{"formula": "amorphous InGaZnO4 generated with a cooling rate of 3 K/ps", "case": "Zn atom (neighbours O at 1.85, 1.90 and 2.02 Å; H at 1.66 Å; nearest metal Zn at 2.81 Å; 1.62 Å from the defect) at an O vacancy holding one H (charge -1; as H on metal; the missing O was bonded to 1 In, 1 Ga and 2 Zn; nearest metals Zn at 1.6 Å, Zn at 1.9 Å, Ga at 2.2 Å, In at 2.6 Å and Ga at 3.0 Å)", "xc": "HSE06 ΔSCF on r2SCAN geometries", "remark": "not checked against measurements; a learned potential made the glass; metals trap two of the electrons, and in HSE06 such forms are almost never as stable as charge +1; without the cell's charged background, about 0.2 eV higher per unit of positive charge", "ΔBE(Zn 2p) relative to the Zn mean in the defect-free film [eV]": 0.20}
{"formula": "loss of O⁻ from AsO(OH)2 on gas-phase electron attachment to leave neutral As(OH)2", "xc": "r2SCAN-D4//ωB97X-D3(BJ)", "remark": "not checked against measurements", "thermodynamic threshold energy at 0 K [eV]": 2.32}
{"formula": "the reaction BH3* + F* → BH2* + HF* on Ru(0001)", "xc": "r2SCAN+rVV10//rev-vdW-DF2", "remark": "the same calculation in rev-vdW-DF2 missed its lab check", "barrier height from the separately adsorbed reactants [eV]": 1.21}
{"formula": "α-quartz SiO2(0001) with a silanol number of 9.7 OH/nm² (all geminal)", "case": "etch step (*O)SiF3 + HBr(g) → *OH + SiBrF3(g) (HBr breaking the last Si-O back bond; once the site has reacted with 1 HF), simulation box with 1.44 nm² in-plane area", "xc": "r2SCAN+rVV10", "newly formed O–H bond distance in the product state [Å]": 0.98}
{"formula": "monoclinic HfO2", "sg": "P21/c", "case": "B on Hf's site, charge 0, C1 symmetry, local vibrational mode: the 2nd highest of 3", "xc": "r²SCAN", "mode kinetic energy fraction on the defect B": 0.68, "normalized kinetic energy distribution (KED) weight in the mode for a neighboring O atom 1.38 Å away from the defect's B": 0.16, "normalized kinetic energy distribution (KED) weight in the mode for a neighboring O atom 1.40 Å away from the defect's B": 0.12}
{"formula": "H-terminated Si(001)-(2×1) except at the reaction site", "case": "reaction SbCl3(g) → SbCl2* + Cl* (dissociative adsorption) at the two atoms of one dimer (bare Si and bare Si), slab model with a 2.36 nm² lateral cell", "xc": "HSE06-D3(BJ)//r2SCAN+rVV10", "remark": "not checked against measurements", "adsorption energy before reaction (negative if bound) [eV]": -0.81, "E_rxn (product vs. separated reactants) [eV]": -3.20}
{"formula": "SiH4 on GaN(0001) with the top Ga atoms 75% OH- and 25% H2O-covered", "case": "molecular adsorption, coverage 0.95 nm⁻²", "xc": "r2SCAN+rVV10", "remark": "the slab has an unscreened polarization field; the surface is metastable, as it has a lower form; at best metastable, as a reacted form is lower in r2SCAN+rVV10", "Bader charge on the adsorbate (net, positive for electron loss) [e]": 0.01, "change in vacuum level on adsorption [eV]": 0.07}
{"formula": "bare monoclinic ZrO2(-111)", "case": "surface Zr atom (bonded to 6 O, and to C of the adsorbate; 1.5 Å below the adsorbate-free surface's top heavy atom) beside intact adsorbed HfCp(NMe2)3, coverage 0.75 per nm²", "xc": "PBEsol ΔSCF on r2SCAN+rVV10 geometries", "remark": "its lab check passed, but had no case like this; less sure for a transition metal in a compound", "Zr 3d5/2 binding energy shift relative to the substrate peak [eV]": -0.05}
{"formula": "the Σ29 (730)[001] symmetric tilt grain boundary in bcc Mo", "xc": "r²SCAN", "maximum interstitial hole radius (hole center to nearest nucleus) [Å]": 2.15}
{"formula": "OH/NH-terminated β-Si3N4(0001) with 6.0 OH nm⁻² and 6.0 NH nm⁻²", "case": "C atom (in C6H18HfN3; bonded to 3 H and N; one of 6 alike) of the adsorbed product of the step O-H* + Hf(NMe2)4 → O-Hf(NMe2)3* + HNMe2, at a coverage of 0.67/nm²", "xc": "r2SCAN on r2SCAN+rVV10 geometries", "remark": "the surface is metastable, as it has a lower form; the product may have lower forms", "Bader atomic charge q(C) in the electronic ground state [e]": 0.43, "final-state Bader charge of C, including the core-hole charge [e]": -0.74, "change in adsorbate Bader electron population from the ground state to the core-hole state (overestimates electron transfer)": 0.07, "spread of the C 1s initial-state shifts across like atoms (highest minus lowest) [eV]": 0.35}
{"formula": "perovskite BaZrO3 with 6 Ca for Ba in 8 formula units", "case": "one quasi-random cell, stress-free, space group P42mc, pseudocubic axes a ≤ b ≤ c", "xc": "PBEsol on r2SCAN+rVV10 geometries", "remark": "not checked against measurements", "average Born effective charge of Zr along the a axis [e]": 5.89, "mean Zr BEC along b [e]": 5.79, "site-averaged BEC of Zr along c [e]": 5.79, "average Born effective charge of O along the a axis [e]": -2.81, "mean O BEC along b [e]": -2.78, "site-averaged BEC of O along c [e]": -2.78}
{"formula": "HZO", "sg": "Pc, no. 7", "case": "substitutional scandium impurity at the hafnium site, polar orthorhombic phase, alternating Hf/Zr (001) layers, charge state -1", "xc": "r²SCAN", "remark": "such values missed their lab check", "initial-state chemical shift of the O 1s binding energy with respect to the defect-free host, averaged over 2 atoms located 2.1 Å from the center of the defect [eV]": -0.37, "initial-state O 1s core-level binding-energy shift relative to the perfect crystal (single atom 2.2 Å from the defect center, lower value of the 2 inequivalent sites at that distance) [eV]": -0.39, "initial-state O 1s core-level binding energy shift relative to the pristine crystal, averaged over 2 atoms at 2.2 Å from the defect center (higher value of 2 inequivalent site types at that distance) [eV]": -0.31, "initial-state chemical shift of the O 1s binding energy with respect to the defect-free host, averaged over 2 atoms located 2.3 Å from the center of the defect [eV]": -0.31, "initial-state O 1s core-level shift ΔE_B with respect to the perfect crystal for the atom at 3.3 Å from the defect centre [eV]": -0.14, "initial-state O 1s core-level shift ΔE_B with respect to the perfect crystal for the atom at 3.5 Å from the defect centre [eV]": -0.15}
{"formula": "TiO2:Ce (rutile, 1 Ce_Ti in 8 f.u.)", "case": "stress-free, space group Cm, the ideal rutile cell's axes a ≤ b", "xc": "PBEsol on r2SCAN+rVV10 geometries", "remark": "this method missed its lab check; its symmetry isn't settled", "electronic contribution to the permittivity along a": 6.70, "high-frequency relative permittivity ε_∞ in the b direction": 6.70, "high-frequency dielectric constant along c": 8.09}
{"formula": "bare (110) face of NiAl", "case": "surface Al atom (bonded to 6 Ni and 4 Al, and to C of the adsorbate; level with the adsorbate-free surface's top heavy atom) beside intact adsorbed CH3, at a coverage of 1.08/nm²", "xc": "RPBE ΔSCF on r2SCAN+rVV10 geometries", "remark": "its lab check passed, but had no case like this; its calibration, in a metal, may not carry over", "BE(Al 2p3/2) relative to the Fermi edge with single-line experimental calibration [eV]": 72.68}
{"formula": "wurtzite GaN with 8.33% Ca and 8.33% Hf on the cation sublattice", "case": "(0001) film, +2% biaxial strain, one Ga40Ca4Hf4N48 SQS, single-domain", "xc": "LDA", "remark": "the same calculation in r2SCAN+rVV10 missed its lab check", "piezoelectric strain coefficient d33,f of a clamped thin film, normal to the film plane [pm/V]": 5.94}
{"formula": "an adlayer of SiF on Si-terminated Mo3Si(110)", "case": "1.35 nm² cell", "xc": "r2SCAN+rVV10//rev-vdW-DF2", "remark": "not checked against measurements; at best metastable in rev-vdW-DF2; a forced packing, past saturation", "mean formation energy per adsorbate at 14.0 per nm², referenced to HF(g), SiH4(g) and H2(g) [eV]": -1.11}
{"formula": "wurtzite cadmium selenide", "sg": "P63mc, no. 186", "case": "substitutional phosphorus impurity at the selenium site", "xc": "HSE06", "remark": "a lower state may be missing; a further charge may be stable; not checked against measurements", "minimum stable charge q_min [e]": -1}
{"formula": "tetragonal (P42/nmc) phase of ZrO2 doped with Sr on 3.12% of cation sites, with 1.56% of the O sites vacant for charge compensation", "case": "+1% biaxial strain relative to the polar phase's (001) plane, lowest-energy orientation for this phase, one Zr31SrO63 SQS cell", "xc": "HSE06 on r2SCAN+rVV10 geometries", "remark": "the same calculation in r2SCAN+rVV10 missed its lab check; the tetragonal cell is distorted, and is tetragonal only on average", "total energy relative to the ferroelectric orthorhombic (Pca2_1) film [meV per formula unit]": 24.2}
{"formula": "Mo at the Ru/TiN coincidence phase boundary, (0001) plane of Ru against the Ti-terminated (111) plane of TiN", "case": "1 solute per 1.01 nm², 16:13 surface unit cell match, twist angle 13.9°, TiN strain 0.3% and 0.3%", "xc": "PBEsol", "remark": "not checked against measurements; an idealized interface, with no sites tried inside the TiN", "energy change on moving the solute from a substitutional site in bulk Ru to the most stable segregation site [eV]": -0.11}
{"formula": "gas-phase dissociative electron attachment e⁻ + SiHMe(OEt) → SiHMe⁻ + OEt", "xc": "PBE0-D3(BJ)//ωB97X-D3(BJ)", "remark": "not checked against measurements; a structure keeps a stray imaginary mode", "thermodynamic threshold energy at 0 K [eV]": 2.90}
{"formula": "a-Al2O3 (7.2 OH/nm²)", "case": "MoCl5 adsorbed on a full inhibitor layer of ethanol (bound by EtOH + OH* → C2H5O* + H2O; 5.4 per nm²), less one molecule per cell,, 1.11 nm² of surface per supercell", "xc": "optB88-vdW//r2SCAN+rVV10", "remark": "not checked against measurements; one patch of a glass that a learned potential made; the slab has a lower form", "energy of molecular adsorption, with negative values meaning bound [eV]": -1.10}
{"formula": "gas-phase reaction AsCl → As + Cl", "xc": "a collision-limit estimate on ωB97M(2)//PBE0-D3(BJ)", "remark": "not checked against measurements", "upper bound on log10(k∞/s⁻¹) at 200 °C": -18.7, "upper bound on log10(k∞/s⁻¹) at 300 °C": -12.9, "upper bound on log10(k∞/s⁻¹) at 400 °C": -8.8}
{"formula": "aqueous half-reaction [Fe(OH)3(H2O)3] + e⁻ ⇌ [Fe(OH)3(H2O)]⁻ + 2 H2O", "xc": "ωB97M-V/C-PCM//B3LYP-D4 with no outer waters and a literature proton hydration energy", "remark": "the same calculation in ωB97M-V/SMD missed its lab check", "standard potential E° vs. SHE [V]": -0.03}
{"formula": "pristine NiSi(010) in the Pnma setting, where b is the smallest lattice parameter", "case": "reaction RuO4 → RuO3* + O*, in-plane cell area 1.13 nm², pressure of the gas 10 Pa", "xc": "transition-state theory on optB88-vdW//r2SCAN+rVV10", "remark": "r2SCAN+rVV10 missed its lab check on sticking probabilities; a higher saddle may lie on the way; a structure isn't fully relaxed; other bonds change too; the adsorbed molecule has a nearly broken bond; the slab has a lower form", "log₁₀ of the net reaction rate per surface site (s⁻¹) at 150 °C, side reactions ignored": 4.3, "log₁₀ of the net reaction rate per surface site (s⁻¹) at 250 °C, side reactions ignored": 4.3, "log₁₀ of the net reaction rate per surface site (s⁻¹) at 350 °C, side reactions ignored": 4.2, "log₁₀ of the net reaction rate per surface site (s⁻¹) at 450 °C, side reactions ignored": 4.2}